ordered Si$_{0.125}$Ge$_{0.875}$ in P-4m2, No. 115, at 4 GPa by GGA-PBEsol -> lowest optical phonon at the zone centre (negative if imaginary) 59.29 cm⁻¹
Ni$_4$RhTa in F-43m, No. 216, +1.5% biaxial strain in the (001) plane by SevenNet-0 (machine-learned potential) -> lowest optical phonon at the zone centre (negative if imaginary) -39.51 cm⁻¹
SrTa2O6 in P4/mmm by GAM -> lowest optical phonon at the zone centre (negative if imaginary) -136.8 cm⁻¹, mean electronic relative permittivity 5.199, long-wavelength refractive index (mean over directions) 2.280, birefringence (extraordinary less ordinary index) -0.021
AgAs$_2$Ga$_3$Se$_2$ in P-4m2, No. 115, +1.2% biaxial strain in the (110) plane by r²SCAN -> lowest optical phonon at the zone centre (negative if imaginary) 31.40 cm⁻¹
HgI$_3$Li in C2/m, No. 12 by r2SCAN+D3(BJ) -> lowest optical phonon at the zone centre (negative if imaginary) 16.20 cm⁻¹
NaPSe$_3$ in C2/m, No. 12 by PET-OMat-S (machine-learned potential) -> lowest optical phonon at the zone centre (negative if imaginary) 29.90 cm⁻¹
BaNi$_2$P$_2$ in I4/mmm, No. 139, +3.6% biaxial strain in the (001) plane, other dimensions held by r²SCAN -> lowest optical phonon at the zone centre (negative if imaginary) 53.07 cm⁻¹
Ag$_2$Au$_3$ in I4/mmm, No. 139 by r²SCAN -> lowest optical phonon at the zone centre (negative if imaginary) 44.57 cm⁻¹
dry ice (carbon dioxide), at 6 GPa by HSE06+D3 -> lowest optical phonon at the zone centre (negative if imaginary) 106.0 cm⁻¹
NiAs-type niobium monosulfide by optB88-vdW -> lowest optical phonon at the zone centre (negative if imaginary) 143.7 cm⁻¹
Nb2Ru in P4/mmm by SevenNet-l3i5 (machine-learned potential) -> lowest optical phonon at the zone centre (negative if imaginary) 24.54 cm⁻¹
Al$_2$MgSe$_4$ in I-42m, No. 121, +1.5% biaxial strain in the (001) plane by DFT-LDA -> lowest optical phonon at the zone centre (negative if imaginary) 88.20 cm⁻¹, mean electronic relative permittivity 5.892, long-wavelength refractive index (mean over directions) 2.427, birefringence (extraordinary less ordinary index) -0.080
CuZn2GaTe4 in I-42m, +0.8% biaxial strain in the (100) plane by HSE -> lowest optical phonon at the zone centre (negative if imaginary) 57.97 cm⁻¹
FeNi$_4$ in Immm, No. 71 by MEAM (force field) -> lowest optical phonon at the zone centre (negative if imaginary) 129.2 cm⁻¹
F$_6$GaLiSn in P312, No. 149 by GGA-PBEsol -> lowest optical phonon at the zone centre (negative if imaginary) 87.35 cm⁻¹, mean electronic relative permittivity 2.827, long-wavelength refractive index (mean over directions) 1.681, birefringence (extraordinary less ordinary index) 0.032
IrCd2 in Fm-3m by DFT-LDA -> lowest optical phonon at the zone centre (negative if imaginary) 149.5 cm⁻¹
As$_2$BaNiRu in I-4m2, No. 119 by SevenNet-0 (machine-learned potential) (remark: doubtful: it relaxed to a cell whose proportions differ from the given one's by over 8%) -> lowest optical phonon at the zone centre (negative if imaginary) 64.79 cm⁻¹
Br$_4$Cs$_2$Pb in C2/m, No. 12, +1% biaxial strain in the (010) plane by GGA-PBEsol -> lowest optical phonon at the zone centre (negative if imaginary) 36.47 cm⁻¹, mean electronic relative permittivity 3.715, long-wavelength refractive index (mean over directions) 1.927
ordered In$_{0.5}$Ga$_{0.5}$S$_{0.5}$Se$_{0.5}$ in P6$_3$mc, No. 186 by DFT-LDA -> lowest optical phonon at the zone centre (negative if imaginary) 15.64 cm⁻¹
As$_4$Ge$_3$ in I-43d, No. 220 by GGA-PBEsol -> lowest optical phonon at the zone centre (negative if imaginary) 40.65 cm⁻¹
Ru2Co2Ni in P2/m, -2% biaxial strain in the (001) plane by CHGNet 0.3.0 (machine-learned potential) -> lowest optical phonon at the zone centre (negative if imaginary) 15.48 cm⁻¹
ClF$_2$Rb in C2/m, No. 12 by PET-MAD-S 1.6+D3(BJ) (machine-learned potential) -> lowest optical phonon at the zone centre (negative if imaginary) 104.6 cm⁻¹
AsGa$_3$P$_2$ in P-4m2, No. 115 by GGA-PBEsol -> lowest optical phonon at the zone centre (negative if imaginary) 59.31 cm⁻¹, mean lattice thermal conductivity at 300 K 33.90 W/(m K), lattice thermal conductivity across the c axis at 300 K 37.37 W/(m K), lattice thermal conductivity along the c axis at 300 K 26.95 W/(m K), mean lattice thermal conductivity at 300 K with a single isotope of each element 34.78 W/(m K)
Na$_2$Pb$_2$S$_3$ in C2/m, No. 12 by PET-OMAD-S (machine-learned potential) -> lowest optical phonon at the zone centre (negative if imaginary) 40.33 cm⁻¹
CdZn5S5Se in P3m1 by GGA-PBEsol -> lowest optical phonon at the zone centre (negative if imaginary) 33.64 cm⁻¹
Al$_2$Br$_2$SSe in P-1, No. 2 by DFT-LDA (remark: doubtful: it relaxed to a cell whose proportions differ from the given one's by over 8%) -> lowest optical phonon at the zone centre (negative if imaginary) 40.70 cm⁻¹
AsBiSr$_2$Zn in Cmc2$_1$, No. 36 by r²SCAN -> lowest optical phonon at the zone centre (negative if imaginary) 44.98 cm⁻¹, mean lattice thermal conductivity at 300 K 1.374 W/(m K), mean lattice thermal conductivity at 300 K with a single isotope of each element 1.380 W/(m K)
ordered Cs$_{0.5}$Rb$_{0.5}$Te in Pmc2$_1$, No. 26, -2% biaxial strain in the (001) plane by r²SCAN -> lowest optical phonon at the zone centre (negative if imaginary) 26.60 cm⁻¹
AgMg$_6$Rh in I4/mmm, No. 139 by PET-OMat-S (machine-learned potential) -> lowest optical phonon at the zone centre (negative if imaginary) 73.22 cm⁻¹
CdO$_6$PbTe in P312, No. 149 by SevenNet-l3i5 (machine-learned potential) -> lowest optical phonon at the zone centre (negative if imaginary) 68.16 cm⁻¹
Heusler Au$_2$InY in Fm-3m, No. 225 by DFT-LDA -> lowest optical phonon at the zone centre (negative if imaginary) 72.73 cm⁻¹
Ca$_2$P$_2$Sr in P-3m1, No. 164 by GGA-PBEsol -> lowest optical phonon at the zone centre (negative if imaginary) 109.1 cm⁻¹, mean electronic relative permittivity 6.934, mean lattice thermal conductivity at 300 K 3.829 W/(m K), lattice thermal conductivity across the c axis at 300 K 3.966 W/(m K), lattice thermal conductivity along the c axis at 300 K 3.555 W/(m K), mean lattice thermal conductivity at 300 K with a single isotope of each element 3.845 W/(m K)